Relaxed structures from a DFT study of interstitial Zn at the 90° Shockley partial in Si (Fd-3m)

They can include metastable forms and reference structures, such as a clean host or a free molecule. Learned potentials proposed many of the starting structures, and made any amorphous part.

The defect in the dipole's cell (Si576Zn), relaxed in r2SCAN:
577
Lattice="18.8433 -18.9121 -0.0004 21.0148 18.9121 -0.0003 0 0 15.3992" pbc="T T T"
Si 16.46 -12.988 0.049
Si 23.085 -12.99 0.045
Si 18.674 -12.202 0.04
Si 25.257 -12.156 0.036
Si 11.936 -9.841 0.031
Si 14.174 -9.042 0
Si 9.705 -5.786 0.048
Si 32.962 6.675 0.049
Si 26.255 9.057 0.001
Si 21.786 9.851 -0.002
Si 28.494 9.86 0.034
Si 15.172 12.165 0.037
Si 21.755 12.211 0.04
Si 17.344 12.999 0.043
Si 23.97 12.998 0.049
Si 21.011 -16.151 0.103
Si 16.57 -15.347 0.094
Si 7.475 -6.654 0.052
Si 9.695 -3.37 0.068
Si 31.778 -2.864 0.113
Si 5.068 -2.747 0.109
Si 35.38 2.753 0.112
Si 8.648 2.898 0.128
Si 30.735 3.419 0.096
Si 4.343 3.569 0.102
Si 30.728 5.826 0.053
Si 17.25 15.351 0.099
Si 23.872 15.358 0.093
Si 19.424 16.161 0.101
Si 37.948 -0.395 0.186
Si 2.484 0.403 0.193
Si 35.689 0.395 0.239
Si 4.74 -0.392 0.261
Si 31.309 -0.575 0.482
Si 9.089 0.62 0.533
Si 29.029 -0.613 1.405
Si 11.358 0.629 1.423
Si 15.737 -0.395 1.691
Si 24.605 0.408 1.737
Si 26.368 -5.926 1.846
Si 26.428 -3.589 1.808
Si 13.146 -3.473 1.824
Si 19.891 -3.543 1.83
Si 28.643 -2.896 1.786
Si 15.446 -2.741 1.819
Si 22.124 -2.739 1.822
Si 22.365 -0.386 1.775
Si 17.997 0.395 1.755
Si 18.28 2.744 1.816
Si 24.939 2.747 1.835
Si 11.775 2.911 1.783
Si 13.989 3.597 1.801
Si 20.515 3.55 1.83
Si 14.053 5.935 1.841
Si 15.295 -9.837 1.929
Si 21.948 -9.844 1.918
Si 28.521 -9.795 1.864
Si 17.527 -9.055 1.918
Si 24.143 -9.038 1.908
Si 30.74 -6.79 1.862
Si 17.556 -6.692 1.876
Si 24.162 -6.695 1.867
Si 13.084 -5.853 1.879
Si 19.788 -5.902 1.868
Si 27.238 3.483 1.861
Si 20.629 5.909 1.867
Si 27.334 5.864 1.882
Si 16.259 6.703 1.865
Si 22.862 6.701 1.878
Si 9.687 6.801 1.859
Si 16.282 9.046 1.907
Si 22.898 9.064 1.918
Si 11.906 9.807 1.865
Si 25.13 9.847 1.93
Si 18.478 9.853 1.917
Si 17.704 -16.142 2.027
Si 19.899 -15.348 2.021
Si 13.096 -13.015 1.98
Si 19.79 -12.993 1.971
Si 15.322 -12.208 1.967
Si 21.986 -12.198 1.964
Si 10.815 -9.025 1.958
Si 10.827 -6.62 1.96
Si 32.915 -5.972 1.96
Si 6.318 -5.885 1.983
Si 32.855 -3.637 2.027
Si 6.246 -3.513 2.021
Si 34.989 -2.757 2.029
Si 8.466 -2.648 2.03
Si 31.967 2.662 2.035
Si 5.441 2.77 2.037
Si 34.189 3.525 2.013
Si 7.569 3.663 2.04
Si 7.509 5.994 1.967
Si 29.592 6.635 1.965
Si 29.607 9.038 1.961
Si 18.443 12.207 1.962
Si 25.107 12.218 1.968
Si 20.64 13.003 1.97
Si 20.537 15.359 2.018
Si 22.734 16.152 2.025
Si 1.413 -0.4 2.11
Si 39.019 0.409 2.105
Si 34.611 -0.41 2.188
Si 5.807 0.423 2.21
Si 8.086 -0.31 2.392
Si 32.323 0.318 2.362
Si 12.37 -0.304 3.419
Si 28.029 0.31 3.41
Si 25.735 -0.395 3.603
Si 14.663 0.406 3.591
Si 29.649 -3.744 3.735
Si 23.198 -3.531 3.747
Si 25.42 -2.74 3.724
Si 12.023 -2.646 3.74
Si 19.059 -0.4 3.694
Si 21.306 0.41 3.704
Si 14.994 2.749 3.718
Si 17.216 3.538 3.744
Si 10.774 3.76 3.733
Si 18.64 -9.841 3.847
Si 25.227 -9.823 3.837
Si 14.169 -9.048 3.85
Si 20.854 -9.048 3.838
Si 27.423 -9.048 3.792
Si 14.196 -6.667 3.809
Si 20.883 -6.69 3.797
Si 27.425 -6.729 3.774
Si 29.644 -6.05 3.772
Si 16.45 -5.903 3.796
Si 23.097 -5.887 3.787
Si 16.546 -3.54 3.751
Si 18.806 -2.752 3.751
Si 28.394 2.647 3.751
Si 21.593 2.76 3.756
Si 23.853 3.551 3.765
Si 17.324 5.894 3.784
Si 23.966 5.912 3.8
Si 10.78 6.065 3.772
Si 12.999 6.74 3.771
Si 19.538 6.699 3.796
Si 26.222 6.676 3.812
Si 13.003 9.06 3.792
Si 19.572 9.058 3.836
Si 15.198 9.839 3.833
Si 21.786 9.851 3.848
Si 16.56 -15.348 3.941
Si 16.459 -12.988 3.898
Si 23.086 -12.991 3.894
Si 18.674 -12.201 3.89
Si 25.258 -12.157 3.886
Si 11.93 -9.849 3.882
Si 7.474 -6.653 3.903
Si 9.705 -5.787 3.897
Si 9.695 -3.371 3.918
Si 30.724 3.381 3.918
Si 30.718 5.797 3.897
Si 32.95 6.664 3.899
Si 26.254 9.058 3.851
Si 28.493 9.86 3.885
Si 15.168 12.175 3.88
Si 21.755 12.211 3.889
Si 17.342 13.003 3.891
Si 23.97 12.999 3.898
Si 17.243 15.356 3.945
Si 23.873 15.359 3.942
Si 19.42 16.162 3.949
Si 21.014 -16.151 3.952
Si 31.776 -2.881 3.969
Si 5.068 -2.747 3.958
Si 37.944 -0.392 4.033
Si 2.485 0.404 4.041
Si 35.363 2.758 3.953
Si 8.648 2.899 3.977
Si 4.345 3.569 3.952
Si 4.741 -0.391 4.11
Si 35.684 0.401 4.091
Si 31.323 -0.603 4.363
Si 9.09 0.621 4.382
Si 29.054 -0.615 5.267
Si 11.357 0.63 5.273
Si 15.732 -0.395 5.543
Si 28.647 -2.897 5.636
Si 22.404 -0.386 5.609
Si 17.99 0.396 5.61
Si 24.668 0.404 5.554
Si 11.775 2.912 5.633
Si 28.522 -9.796 5.715
Si 30.738 -6.784 5.709
Si 17.559 -6.691 5.725
Si 24.165 -6.692 5.717
Si 13.083 -5.854 5.729
Si 19.791 -5.9 5.717
Si 26.37 -5.921 5.694
Si 26.432 -3.583 5.656
Si 13.145 -3.473 5.674
Si 19.898 -3.541 5.678
Si 15.444 -2.741 5.67
Si 22.134 -2.735 5.669
Si 18.276 2.745 5.668
Si 24.968 2.749 5.675
Si 27.27 3.481 5.68
Si 13.989 3.597 5.652
Si 20.511 3.552 5.683
Si 14.053 5.935 5.691
Si 20.627 5.91 5.718
Si 27.338 5.862 5.731
Si 16.259 6.704 5.712
Si 22.861 6.703 5.729
Si 9.688 6.8 5.709
Si 11.905 9.811 5.714
Si 13.094 -13.016 5.829
Si 19.79 -12.992 5.82
Si 15.321 -12.208 5.816
Si 21.987 -12.197 5.813
Si 15.295 -9.838 5.779
Si 21.949 -9.843 5.767
Si 17.527 -9.054 5.767
Si 10.814 -9.025 5.808
Si 24.144 -9.035 5.757
Si 10.826 -6.62 5.81
Si 32.917 -5.979 5.812
Si 6.317 -5.883 5.832
Si 7.51 5.994 5.817
Si 29.597 6.629 5.811
Si 16.282 9.048 5.751
Si 29.61 9.035 5.809
Si 22.897 9.065 5.769
Si 25.129 9.849 5.78
Si 18.478 9.854 5.765
Si 18.443 12.209 5.809
Si 25.107 12.22 5.817
Si 20.64 13.003 5.819
Si 17.702 -16.141 5.871
Si 19.898 -15.348 5.867
Si 32.858 -3.647 5.881
Si 6.245 -3.511 5.87
Si 34.989 -2.757 5.88
Si 8.466 -2.648 5.879
Si 31.96 2.659 5.877
Si 5.443 2.769 5.886
Si 34.183 3.524 5.864
Si 7.57 3.663 5.89
Si 20.537 15.359 5.865
Si 22.734 16.152 5.873
Si 1.414 -0.399 5.957
Si 34.623 -0.41 6.043
Si 39.021 0.41 5.95
Si 5.808 0.423 6.059
Si 8.087 -0.31 6.241
Si 32.34 0.32 6.223
Si 12.367 -0.303 7.269
Si 28.044 0.311 7.272
Si 14.659 0.407 7.442
Si 19.075 -0.399 7.536
Si 25.748 -0.395 7.454
Si 21.33 0.409 7.539
Si 27.424 -9.046 7.642
Si 20.885 -6.689 7.646
Si 27.426 -6.726 7.623
Si 29.645 -6.048 7.623
Si 16.452 -5.901 7.645
Si 23.1 -5.885 7.637
Si 29.652 -3.743 7.588
Si 16.549 -3.538 7.6
Si 23.203 -3.528 7.598
Si 18.811 -2.751 7.599
Si 25.426 -2.738 7.576
Si 12.022 -2.645 7.59
Si 14.993 2.75 7.569
Si 28.401 2.653 7.593
Si 21.604 2.76 7.6
Si 17.214 3.541 7.595
Si 23.866 3.549 7.605
Si 10.773 3.759 7.584
Si 17.322 5.898 7.634
Si 23.97 5.912 7.648
Si 10.78 6.065 7.623
Si 12.998 6.741 7.621
Si 19.537 6.7 7.647
Si 13.002 9.061 7.64
Si 16.461 -12.988 7.746
Si 23.086 -12.99 7.744
Si 18.676 -12.2 7.739
Si 25.258 -12.156 7.736
Si 11.931 -9.847 7.732
Si 18.641 -9.84 7.697
Si 25.228 -9.822 7.686
Si 14.17 -9.047 7.699
Si 20.855 -9.047 7.687
Si 14.197 -6.666 7.658
Si 9.705 -5.786 7.747
Si 30.721 5.797 7.747
Si 26.224 6.679 7.658
Si 32.952 6.665 7.749
Si 19.571 9.058 7.686
Si 26.255 9.06 7.699
Si 15.201 9.832 7.682
Si 21.786 9.852 7.698
Si 28.493 9.864 7.73
Si 15.173 12.164 7.727
Si 21.755 12.211 7.738
Si 17.345 13.001 7.74
Si 23.97 12.999 7.748
Si 21.015 -16.15 7.798
Si 16.565 -15.347 7.787
Si 7.474 -6.651 7.75
Si 9.694 -3.37 7.768
Si 31.781 -2.885 7.821
Si 5.068 -2.747 7.808
Si 35.37 2.758 7.797
Si 8.647 2.899 7.828
Si 30.732 3.38 7.769
Si 4.346 3.57 7.8
Si 17.249 15.354 7.792
Si 23.873 15.358 7.791
Si 19.425 16.162 7.797
Si 37.956 -0.392 7.882
Si 2.486 0.404 7.888
Si 35.701 0.403 7.94
Si 4.742 -0.391 7.958
Si 31.34 -0.605 8.216
Si 9.088 0.62 8.233
Si 29.067 -0.615 9.127
Si 11.355 0.63 9.124
Si 15.737 -0.395 9.389
Si 24.666 0.407 9.4
Si 26.372 -5.919 9.545
Si 26.438 -3.58 9.51
Si 13.146 -3.472 9.523
Si 19.899 -3.54 9.527
Si 28.655 -2.895 9.492
Si 15.446 -2.74 9.518
Si 22.136 -2.735 9.519
Si 22.405 -0.385 9.457
Si 17.998 0.396 9.452
Si 18.281 2.745 9.514
Si 24.967 2.751 9.524
Si 11.774 2.911 9.483
Si 27.268 3.494 9.514
Si 13.988 3.598 9.502
Si 20.518 3.551 9.528
Si 14.052 5.936 9.541
Si 15.297 -9.836 9.628
Si 21.95 -9.841 9.617
Si 28.521 -9.795 9.565
Si 17.529 -9.053 9.616
Si 24.146 -9.034 9.607
Si 30.739 -6.786 9.559
Si 17.56 -6.69 9.575
Si 24.166 -6.69 9.567
Si 13.085 -5.852 9.578
Si 19.793 -5.899 9.566
Si 20.629 5.91 9.566
Si 27.34 5.872 9.578
Si 16.258 6.705 9.564
Si 22.863 6.7 9.578
Si 9.686 6.801 9.559
Si 16.282 9.048 9.605
Si 22.898 9.063 9.618
Si 11.905 9.81 9.564
Si 25.13 9.847 9.63
Si 18.478 9.853 9.615
Si 17.71 -16.141 9.716
Si 19.903 -15.347 9.715
Si 13.099 -13.015 9.677
Si 19.792 -12.991 9.669
Si 15.325 -12.207 9.665
Si 21.988 -12.196 9.662
Si 10.816 -9.021 9.657
Si 10.827 -6.617 9.659
Si 32.923 -5.992 9.657
Si 6.318 -5.885 9.682
Si 32.874 -3.665 9.719
Si 6.245 -3.513 9.721
Si 34.998 -2.761 9.727
Si 8.465 -2.648 9.729
Si 31.982 2.65 9.719
Si 5.44 2.769 9.737
Si 34.197 3.525 9.709
Si 7.568 3.662 9.74
Si 7.509 5.994 9.667
Si 29.595 6.645 9.651
Si 29.608 9.045 9.655
Si 18.444 12.206 9.658
Si 25.107 12.218 9.668
Si 20.641 13.003 9.669
Si 20.539 15.358 9.714
Si 22.735 16.152 9.723
Si 1.419 -0.399 9.806
Si 39.03 0.411 9.798
Si 34.64 -0.412 9.886
Si 5.805 0.422 9.909
Si 8.085 -0.31 10.092
Si 32.363 0.31 10.072
Si 12.37 -0.303 11.118
Si 28.022 0.309 11.107
Si 25.735 -0.392 11.305
Si 14.663 0.406 11.289
Si 29.67 -3.743 11.438
Si 16.549 -3.537 11.448
Si 23.202 -3.529 11.448
Si 18.809 -2.75 11.447
Si 25.424 -2.737 11.425
Si 12.023 -2.645 11.44
Si 19.072 -0.399 11.383
Si 21.325 0.408 11.386
Si 14.995 2.75 11.417
Si 28.403 2.659 11.441
Si 21.603 2.758 11.449
Si 17.217 3.54 11.443
Si 10.772 3.76 11.434
Si 18.642 -9.839 11.546
Si 25.228 -9.822 11.536
Si 14.175 -9.041 11.548
Si 20.856 -9.047 11.537
Si 27.424 -9.045 11.492
Si 14.2 -6.662 11.507
Si 20.885 -6.689 11.496
Si 27.426 -6.724 11.475
Si 29.646 -6.048 11.473
Si 16.453 -5.899 11.494
Si 23.099 -5.885 11.487
Si 23.866 3.547 11.455
Si 17.323 5.896 11.484
Si 23.97 5.91 11.498
Si 10.78 6.065 11.472
Si 12.998 6.741 11.471
Si 19.538 6.7 11.496
Si 26.225 6.676 11.511
Si 13.003 9.061 11.49
Si 19.571 9.058 11.536
Si 15.2 9.836 11.535
Si 21.786 9.851 11.547
Si 16.577 -15.346 11.633
Si 16.464 -12.986 11.595
Si 23.085 -12.99 11.594
Si 18.678 -12.199 11.588
Si 25.257 -12.156 11.586
Si 11.937 -9.838 11.582
Si 7.474 -6.653 11.602
Si 9.705 -5.786 11.597
Si 9.695 -3.37 11.618
Si 35.389 2.755 11.636
Si 30.768 3.432 11.595
Si 30.73 5.839 11.585
Si 32.965 6.68 11.596
Si 26.256 9.057 11.551
Si 28.494 9.861 11.582
Si 15.171 12.169 11.584
Si 21.755 12.211 11.589
Si 17.346 12.998 11.589
Si 23.97 12.998 11.598
Si 17.252 15.348 11.641
Si 23.872 15.358 11.642
Si 19.426 16.161 11.647
Si 21.012 -16.151 11.651
Si 31.815 -2.913 11.664
Si 5.068 -2.747 11.659
Si 37.964 -0.392 11.728
Si 2.484 0.404 11.742
Si 8.647 2.899 11.678
Si 4.343 3.569 11.651
Si 4.74 -0.392 11.811
Si 35.714 0.4 11.783
Si 31.355 -0.644 12.036
Si 9.089 0.62 12.082
Si 29.021 -0.63 12.972
Si 11.357 0.629 12.973
Si 15.738 -0.395 13.239
Si 22.393 -0.388 13.306
Si 17.998 0.396 13.302
Si 24.65 0.398 13.258
Si 11.775 2.911 13.332
Si 28.522 -9.795 13.414
Si 30.741 -6.786 13.409
Si 17.56 -6.688 13.424
Si 24.163 -6.692 13.417
Si 13.085 -5.852 13.428
Si 19.791 -5.9 13.416
Si 26.369 -5.917 13.396
Si 26.43 -3.577 13.362
Si 13.147 -3.472 13.373
Si 19.895 -3.541 13.376
Si 28.66 -2.928 13.351
Si 15.447 -2.74 13.367
Si 22.129 -2.738 13.368
Si 18.281 2.744 13.364
Si 24.959 2.745 13.378
Si 27.256 3.484 13.38
Si 13.989 3.597 13.351
Si 20.517 3.55 13.377
Si 14.053 5.935 13.391
Si 20.629 5.909 13.416
Si 27.341 5.864 13.431
Si 16.259 6.704 13.414
Si 22.862 6.7 13.427
Si 9.687 6.801 13.409
Si 11.905 9.81 13.414
Si 13.109 -12.995 13.526
Si 19.789 -12.993 13.52
Si 15.333 -12.198 13.515
Si 21.987 -12.197 13.512
Si 15.302 -9.829 13.478
Si 21.948 -9.843 13.467
Si 10.816 -9.022 13.508
Si 17.531 -9.05 13.466
Si 24.144 -9.036 13.457
Si 10.827 -6.618 13.51
Si 32.922 -5.985 13.518
Si 6.318 -5.885 13.532
Zn 29.819 1.603 13.524
Si 7.509 5.994 13.517
Si 29.601 6.637 13.509
Si 16.282 9.047 13.455
Si 29.61 9.04 13.508
Si 22.898 9.064 13.468
Si 25.13 9.847 13.48
Si 18.478 9.853 13.466
Si 18.443 12.207 13.511
Si 25.107 12.218 13.518
Si 20.64 13.003 13.52
Si 17.703 -16.143 13.573
Si 19.898 -15.348 13.568
Si 32.873 -3.655 13.591
Si 6.245 -3.513 13.571
Si 35.004 -2.769 13.577
Si 8.466 -2.648 13.579
Si 32.029 2.715 13.589
Si 5.44 2.769 13.587
Si 34.266 3.552 13.558
Si 7.568 3.662 13.59
Si 20.538 15.358 13.566
Si 22.734 16.152 13.575
Si 1.414 -0.4 13.661
Si 34.649 -0.422 13.722
Si 39.022 0.409 13.655
Si 5.806 0.422 13.76
Si 8.086 -0.31 13.942
Si 32.37 0.325 13.9
Si 12.371 -0.303 14.968
Si 27.886 0.258 14.995
Si 14.664 0.406 15.139
Si 19.07 -0.399 15.235
Si 25.628 -0.428 15.201
Si 21.322 0.409 15.239
Si 27.423 -9.046 15.341
Si 20.876 -6.698 15.346
Si 27.425 -6.726 15.323
Si 29.647 -6.057 15.326
Si 16.453 -5.899 15.344
Si 23.087 -5.9 15.338
Si 29.663 -3.754 15.3
Si 16.549 -3.537 15.299
Si 23.178 -3.55 15.298
Si 18.809 -2.75 15.298
Si 25.391 -2.766 15.282
Si 12.023 -2.645 15.29
Si 28.357 2.647 15.321
Si 14.995 2.749 15.267
Si 21.6 2.759 15.3
Si 17.217 3.54 15.293
Si 23.86 3.549 15.306
Si 10.773 3.759 15.283
Si 17.323 5.896 15.334
Si 23.968 5.911 15.347
Si 10.78 6.064 15.322
Si 12.999 6.741 15.32
Si 19.538 6.699 15.346
Si 13.003 9.061 15.341
Si 18.638 -9.844 15.397
Si 25.227 -9.823 15.386
Si 20.851 -9.053 15.387
Si 14.199 -6.663 15.358
Si 26.223 6.675 15.359
Si 19.571 9.058 15.386
Si 15.201 9.833 15.386
